DFT results

crystal	space group	system	functional	remark	result
Ni2P	P-62m	r2SCAN lattice parameters and atomic positions	LAK + Boltzmann transport with a constant relaxation time	the same calculation in r2SCAN missed its lab check on Hall coefficients for a constant mean free path; a component's sign depends on the scattering that is assumed	ordinary weak-field Hall coefficient at 295 K (negative if electron-like) (field along a) 1.76 ×10⁻¹⁰ m³/C; ordinary weak-field Hall coefficient at 295 K (negative if electron-like) (field along c) -0.290 ×10⁻¹⁰ m³/C; ordinary weak-field Hall coefficient at 295 K (negative if electron-like) (averaged over directions) 1.07 ×10⁻¹⁰ m³/C
InTi2N MAX phase	-	r2SCAN lattice parameters and atomic positions	r²SCAN + Boltzmann transport with a constant mean free path	this method missed its lab check	ordinary weak-field Hall coefficient at 295 K (negative if electron-like) (field along a) -3.16 ×10⁻¹⁰ m³/C; ordinary weak-field Hall coefficient at 295 K (negative if electron-like) (field along c) -3.97 ×10⁻¹⁰ m³/C; ordinary weak-field Hall coefficient at 295 K (negative if electron-like) (averaged over directions) -3.43 ×10⁻¹⁰ m³/C
shandite-type Tl2Pd3S2	-	r2SCAN lattice parameters and atomic positions	LAK + Boltzmann transport with a constant mean free path	the same calculation in r2SCAN missed its lab check; a component's sign depends on the scattering that is assumed	ordinary weak-field Hall coefficient at 295 K (negative if electron-like) (field along a) -6.59 ×10⁻¹⁰ m³/C; ordinary weak-field Hall coefficient at 295 K (negative if electron-like) (field along c) -1.58 ×10⁻¹⁰ m³/C; ordinary weak-field Hall coefficient at 295 K (negative if electron-like) (averaged over directions) -4.92 ×10⁻¹⁰ m³/C
Rh2LiGe	Fm-3m	r2SCAN lattice parameters and atomic positions	LAK + Boltzmann transport with a constant mean free path	the same calculation in r2SCAN missed its lab check	ordinary weak-field Hall coefficient at 295 K (negative if electron-like) 2.99 ×10⁻¹⁰ m³/C
PdNa2H2	I4/mmm	r2SCAN lattice parameters and atomic positions	r²SCAN + Boltzmann transport with a constant mean free path	this method missed its lab check; so anisotropic that a polycrystal's value can lie far from the mean	ordinary weak-field Hall coefficient at 295 K (negative if electron-like) (field along a) -125 ×10⁻¹⁰ m³/C; ordinary weak-field Hall coefficient at 295 K (negative if electron-like) (field along c) -17.8 ×10⁻¹⁰ m³/C; ordinary weak-field Hall coefficient at 295 K (negative if electron-like) (averaged over directions) -89.4 ×10⁻¹⁰ m³/C
SnCdLi2	Fm-3m	r2SCAN lattice parameters and atomic positions	LAK + Boltzmann transport with a constant mean free path	the same calculation in r2SCAN missed its lab check; the lattice has imaginary phonons at 295 K in one or more functionals; the mean Hall coefficient's sign depends on the scattering that is assumed	ordinary weak-field Hall coefficient at 295 K (negative if electron-like) 1.34 ×10⁻¹⁰ m³/C
RhBe	Pm-3m	r2SCAN structure	PBEsol + Boltzmann transport with a constant mean free path	the same calculation in r2SCAN missed its lab check	ordinary weak-field Hall coefficient at 295 K (negative if electron-like) 1.39 ×10⁻¹⁰ m³/C
BePd2	I4/mmm	r2SCAN lattice parameters and atomic positions	r²SCAN + Boltzmann transport with a constant mean free path	this method missed its lab check; a component's sign depends on the scattering that is assumed; the bands' parts of the mean Hall coefficient nearly cancel, so unequal scattering could change even its sign	ordinary weak-field Hall coefficient at 295 K (negative if electron-like) (field along a) -0.794 ×10⁻¹⁰ m³/C; ordinary weak-field Hall coefficient at 295 K (negative if electron-like) (field along c) 0.785 ×10⁻¹⁰ m³/C; ordinary weak-field Hall coefficient at 295 K (negative if electron-like) (averaged over directions) -0.267 ×10⁻¹⁰ m³/C
Lu2Ir3Si5	Ibam	r2SCAN structure, axes c < a < b	r²SCAN + Boltzmann transport with a constant relaxation time	this method missed its lab check on Hall coefficients for a constant mean free path	ordinary weak-field Hall coefficient at 295 K (negative if electron-like) (field along a) 9.19 ×10⁻¹⁰ m³/C; ordinary weak-field Hall coefficient at 295 K (negative if electron-like) (field along b) -1.84 ×10⁻¹⁰ m³/C; ordinary weak-field Hall coefficient at 295 K (negative if electron-like) (field along c) 6.18 ×10⁻¹⁰ m³/C; ordinary weak-field Hall coefficient at 295 K (negative if electron-like) (averaged over directions) 4.51 ×10⁻¹⁰ m³/C
InPd2La	P63/mmc	r2SCAN lattice parameters and atomic positions	HSE06 + Boltzmann transport with a constant relaxation time	the same calculation in r2SCAN missed its lab check on Hall coefficients for a constant mean free path	ordinary weak-field Hall coefficient at 295 K (negative if electron-like) (field along a) -1.76 ×10⁻¹⁰ m³/C; ordinary weak-field Hall coefficient at 295 K (negative if electron-like) (field along c) -1.31 ×10⁻¹⁰ m³/C; ordinary weak-field Hall coefficient at 295 K (negative if electron-like) (averaged over directions) -1.61 ×10⁻¹⁰ m³/C
Ca3Au4	R-3	r2SCAN structure	r²SCAN + Boltzmann transport with a constant mean free path	this method missed its lab check; the bands' parts of the mean Hall coefficient nearly cancel, so unequal scattering could change even its sign	ordinary weak-field Hall coefficient at 295 K (negative if electron-like) (field along a) -2.28 ×10⁻¹⁰ m³/C; ordinary weak-field Hall coefficient at 295 K (negative if electron-like) (field along c) -4.18 ×10⁻¹⁰ m³/C; ordinary weak-field Hall coefficient at 295 K (negative if electron-like) (averaged over directions) -2.91 ×10⁻¹⁰ m³/C
InNi2Ti2	P42/mnm	r2SCAN lattice parameters and atomic positions	HSE06 + Boltzmann transport with a constant mean free path	the same calculation in r2SCAN missed its lab check; so anisotropic that a polycrystal's value can lie far from the mean	ordinary weak-field Hall coefficient at 295 K (negative if electron-like) (field along a) 4.57 ×10⁻¹⁰ m³/C; ordinary weak-field Hall coefficient at 295 K (negative if electron-like) (field along c) 8.80 ×10⁻¹⁰ m³/C; ordinary weak-field Hall coefficient at 295 K (negative if electron-like) (averaged over directions) 5.98 ×10⁻¹⁰ m³/C
CrB4	Pnnm	structure optimized with r2SCAN, axes chosen so that b > a > c	HSE06 + Boltzmann transport with a constant relaxation time	the same calculation in r2SCAN missed its lab check on Hall coefficients for a constant mean free path; so anisotropic that a polycrystal's value can lie far from the mean	ordinary weak-field Hall coefficient at 295 K (negative if electron-like) (field along a) -14.7 ×10⁻¹⁰ m³/C; ordinary weak-field Hall coefficient at 295 K (negative if electron-like) (field along b) -104 ×10⁻¹⁰ m³/C; ordinary weak-field Hall coefficient at 295 K (negative if electron-like) (field along c) 20.0 ×10⁻¹⁰ m³/C; ordinary weak-field Hall coefficient at 295 K (negative if electron-like) (averaged over directions) -33.0 ×10⁻¹⁰ m³/C
L12 Pt3Lu	Pm-3m	r2SCAN lattice parameters and atomic positions	PBEsol + Boltzmann transport with a constant relaxation time	the same calculation in r2SCAN missed its lab check on Hall coefficients for a constant mean free path	ordinary weak-field Hall coefficient at 295 K (negative if electron-like) 2.55 ×10⁻¹⁰ m³/C
Ti3LiS6	P-3m1	r2SCAN lattice parameters and atomic positions	HSE06 + Boltzmann transport with a constant relaxation time	the same calculation in r2SCAN missed its lab check on Hall coefficients for a constant mean free path; without dispersion, so weakly bound layers or chains may lie too far apart; so anisotropic that a polycrystal's value can lie far from the mean; numerically unsure, as it hardly conducts in one direction	ordinary weak-field Hall coefficient at 295 K (negative if electron-like) (field along a) -12.0 ×10⁻¹⁰ m³/C; ordinary weak-field Hall coefficient at 295 K (negative if electron-like) (field along c) -6.16 ×10⁻¹⁰ m³/C; ordinary weak-field Hall coefficient at 295 K (negative if electron-like) (averaged over directions) -10.1 ×10⁻¹⁰ m³/C
A15 V3As	-	r2SCAN lattice parameters and atomic positions	HSE06 + Boltzmann transport with a constant mean free path	the same calculation in r2SCAN missed its lab check; this method found a gap on its coarse mesh, which may be false	ordinary weak-field Hall coefficient at 295 K (negative if electron-like) -1.03 ×10⁻¹⁰ m³/C
TiP-type HfP	-	-	r²SCAN + Boltzmann transport with electron-phonon scattering	this method missed its lab check on Hall coefficients for a constant mean free path	ordinary weak-field Hall coefficient at 295 K (negative if electron-like) (field along a) -17.6 ×10⁻¹⁰ m³/C; ordinary weak-field Hall coefficient at 295 K (negative if electron-like) (field along c) -7.25 ×10⁻¹⁰ m³/C; ordinary weak-field Hall coefficient at 295 K (negative if electron-like) (averaged over directions) -14.1 ×10⁻¹⁰ m³/C; phonon-limited Hall mobility at 295 K (from the means over directions) 51 cm²/(V s)
Zn5La	P6/mmm	r2SCAN lattice parameters and atomic positions	HSE06 + Boltzmann transport with a constant relaxation time	the same calculation in r2SCAN missed its lab check on Hall coefficients for a constant mean free path	ordinary weak-field Hall coefficient at 295 K (negative if electron-like) (field along a) 4.12 ×10⁻¹⁰ m³/C; ordinary weak-field Hall coefficient at 295 K (negative if electron-like) (field along c) 10.7 ×10⁻¹⁰ m³/C; ordinary weak-field Hall coefficient at 295 K (negative if electron-like) (averaged over directions) 6.30 ×10⁻¹⁰ m³/C
Cr2B	I4/mcm	r2SCAN structure	HSE06 + Boltzmann transport with a constant mean free path	the same calculation in r2SCAN missed its lab check; the lattice has imaginary phonons at 295 K in one or more functionals; a component's sign depends on the scattering that is assumed; so anisotropic that a polycrystal's value can lie far from the mean	ordinary weak-field Hall coefficient at 295 K (negative if electron-like) (field along a) -3.74 ×10⁻¹⁰ m³/C; ordinary weak-field Hall coefficient at 295 K (negative if electron-like) (field along c) -3.30 ×10⁻¹⁰ m³/C; ordinary weak-field Hall coefficient at 295 K (negative if electron-like) (averaged over directions) -3.60 ×10⁻¹⁰ m³/C
A15 Ta3Sb	-	r2SCAN lattice parameters and atomic positions	PBEsol + Boltzmann transport with a constant mean free path	the same calculation in r2SCAN missed its lab check	ordinary weak-field Hall coefficient at 295 K (negative if electron-like) 4.37 ×10⁻¹⁰ m³/C
body-centered cubic Mg	-	r2SCAN lattice parameters and atomic positions	HSE06 + Boltzmann transport with a constant mean free path	the same calculation in r2SCAN missed its lab check; the lattice has imaginary phonons at 295 K in one or more functionals	ordinary weak-field Hall coefficient at 295 K (negative if electron-like) -0.608 ×10⁻¹⁰ m³/C
CdPt	P4/mmm	r2SCAN lattice parameters and atomic positions	PBEsol + Boltzmann transport with a constant mean free path	the same calculation in r2SCAN missed its lab check; the mean Hall coefficient's sign depends on the scattering that is assumed	ordinary weak-field Hall coefficient at 295 K (negative if electron-like) (field along a) -0.401 ×10⁻¹⁰ m³/C; ordinary weak-field Hall coefficient at 295 K (negative if electron-like) (field along c) 4.03 ×10⁻¹⁰ m³/C; ordinary weak-field Hall coefficient at 295 K (negative if electron-like) (averaged over directions) 1.07 ×10⁻¹⁰ m³/C
NiSi2P3	Imm2	at the r2SCAN equilibrium geometry, lattice constants ordered a < c < b	HSE06 + Boltzmann transport with a constant relaxation time	the same calculation in r2SCAN missed its lab check on Hall coefficients for a constant mean free path; so anisotropic that a polycrystal's value can lie far from the mean	ordinary weak-field Hall coefficient at 295 K (negative if electron-like) (field along a) 73.4 ×10⁻¹⁰ m³/C; ordinary weak-field Hall coefficient at 295 K (negative if electron-like) (field along b) 1.98 ×10⁻¹⁰ m³/C; ordinary weak-field Hall coefficient at 295 K (negative if electron-like) (field along c) 3.70 ×10⁻¹⁰ m³/C; ordinary weak-field Hall coefficient at 295 K (negative if electron-like) (averaged over directions) 26.3 ×10⁻¹⁰ m³/C
Rh2CaSi2	I4/mmm	r2SCAN lattice parameters and atomic positions	r²SCAN + SOC + Boltzmann transport with a constant mean free path	the same calculation in r2SCAN missed its lab check; the mean Hall coefficient's sign depends on the scattering that is assumed	ordinary weak-field Hall coefficient at 295 K (negative if electron-like) (field along a) 2.11 ×10⁻¹⁰ m³/C; ordinary weak-field Hall coefficient at 295 K (negative if electron-like) (field along c) -4.27 ×10⁻¹⁰ m³/C; ordinary weak-field Hall coefficient at 295 K (negative if electron-like) (averaged over directions) -0.020 ×10⁻¹⁰ m³/C